1. 4H-SiC in P63mc, O on C's site next to interstitial H, on the hexagonal site of C, net spin 0 μB at charge +3 and 1 μB at charge +2: HSE06 (remark: one charge is never the lowest (negative U); the pair isn't bound at some charges; such energies were too low in their lab check) vertical optical emission energy, conduction band to defect, charge +3 before capture 1.02 eV, vertical absorption energy for exciting an electron from the defect at charge +2 to the conduction band 2.61 eV, classical (Franck-Condon) emission energy for radiative hole capture at charge +2 0.53 eV, E_abs for hole photoemission to the valence band from q = +3 (vertical) 2.12 eV
2. initially clean GaAs(110) with 5.9 Cl atoms added per nm², recoil ejection of GaCl from the surface, centre-of-mass kick of 4.296 eV on GaCl along the outward normal, anchored by 2 Ga-As and 1 Ga-Cl bonds, Ga lying 1.95 Å under the highest atom, 1.35 nm² cell, 0 K, one trajectory: r²SCAN molecular dynamics largest slab-atom displacement at the moment the ejected GaCl comes clear 0.58 angstrom
3. amorphous SiO2 surface with 4.1 OH groups per nm², band of the symmetric C-H stretch of CH2 bonded to two C (one mode per cell) at the reacting site before the step O-H* + O-Ru(EtCp)* → (O)2Ru* + EtCpH (earlier: Ru(EtCp)(dmpd) binds at O-H and loses dmpd as Hdmpd; dmpd = 2,4-dimethylpentadienyl), simulation cell of 1.5 nm²: PBEsol (remark: not checked against measurements; one small patch, and a learned potential made the glass; rough, from few k-points) infrared band strength per cell, summed over the two in-plane axes 18 km/mol
4. amorphous In-Ga mixed oxide with a molar In-to-Ga ratio of 3:1, O atom (bonded to 2 In and 2 Ga; 3.80 Å from the defect) at interstitial H (charge -1; as H on metal; nearest metals In at 1.7 Å, In at 2.1 Å, In at 2.9 Å, Ga at 3.0 Å and In at 3.6 Å): r²SCAN (remark: not checked against measurements; a learned potential made the glass; usually not the lowest form at this charge; includes a lasting rearrangement of the glass; without the cell's charged background, about 0.2 eV higher per unit of positive charge; with the core hole its sign may differ) O 1s BE shift (initial state only) vs. mean O BE of the defect-free film 0.26 eV, initial-state O 1s core-level binding energy shift relative to the same atom in the defect-free structure 0.07 eV
5. HfZrO4 in Pc, Ga on Hf's site next to W on Hf's site, polar orthorhombic phase, Hf and Zr in alternate (001) planes, charge -1, spin 1, about C1 symmetry, nucleus: Hf with 7 O at 2.04 to 2.26 Å, 3.53 Å from the atom with the most spin: DD-PBE0 on HSE06 geometries ∫(ρ↑ − ρ↓) dV over the atom's Voronoi cell 0.003 electrons
6. Ta-site Pd in amorphous Ta50C25N25, sample mean, one value per site: PBEsol on r²SCAN geometries (remark: not checked against measurements; a learned potential made the glass; some hops differ from the host atom's; only 2 sites gave a value; sites were chosen for an easy hop of the host's atom) binding energy with an adjacent tantalum vacancy, positive when binding is favorable -0.48 eV
7. protolytic elimination of HCl from RhH2Cl + H2 to form RhH3 in the gas phase: CCSD(T)//ωB97X-D3(BJ) (remark: the same calculation in ωB97M-V missed its lab check on transition metals' reaction enthalpies) 298 K reaction enthalpy 19.4 kJ mol⁻¹
8. adsorbed 5-atom Ru cluster on hydroxylated monoclinic-phase HfO2(-111) carrying 2.3 terminal and 2.3 bridging OH per nm², most stable configuration found, no reaction with the surface: rev-vdW-DF2 (remark: the same calculation in r2SCAN+rVV10 missed its lab check; rests on an intact structure that is metastable against reacting with the surface) ΔE per atom relative to bulk metal 2.66 eV, Eb = (E_slab + n E_atom − E_cluster/slab)/n 4.50 eV, splitting energy into 3-atom + 2-atom adsorbed clusters 4.23 eV
9. (CH3)3CNH2 adsorbed on Cl-precovered Mo(110) with 8.0 Cl atoms per nm², A = 1.12 nm²: optB88-vdW//rev-vdW-DF2 (remark: the same calculation in rev-vdW-DF2 missed its lab check on clean surfaces; the layer rearranges into a higher form than its reference, and a lower one may exist) energy of adsorption (negative = exothermic) -0.49 eV, E_ads − E_ads(clean surface), positive if weaker 0.91 eV
10. zinc-blende BP in No. 216, Au(i) defect: DD-RSH-CAM (remark: a lower state may be missing; a charge may not be stable; this method missed its lab check on levels) zero-phonon energy for hole capture at a centre of charge 0 1.42 eV, relaxation energy for hole capture in charge state 0 0.35 eV, mean phonon energy Eph for capture of a hole by the 0 charge state 30 meV, S (Huang–Rhys, lower bound) for h⁺ capture at q = 0 11.7, classical hole capture barrier from the configuration coordinate diagram (initial charge 0) 0.81 eV, free-to-bound emission peak (radiative hole capture, initial q = 0) 1.07 eV
11. zircon-type HfSiO4, Ge(Hf) defect, μ_tot(q = +1) = 1 μB, μ_tot(q = 0) = 0 μB: r²SCAN (remark: one charge would lose its carrier to a band; from an extrapolated curve; such barriers missed their lab check, and real ones can be far lower) classical thermal barrier for hole capture from the 1D configuration-coordinate model, starting charge state 0 0.17 eV, nonradiative hole capture barrier in the Marcus approximation, charge state 0 before capture 0.18 eV
12. β-Si3N4, Si(N)–Mg(Si) center, charge 0, spin 1/2, on the N site with 3 Si at a mean 1.73 Å, about Cs symmetry, nucleus: Si with 3 N at 1.74 to 1.77 Å and 1 Mg at 2.45 Å, 3.11 Å from the atom with the most spin: DD-PBE0 on HSE06 geometries ∫(ρ↑ − ρ↓) dV over the atom's Voronoi cell 0.261 electrons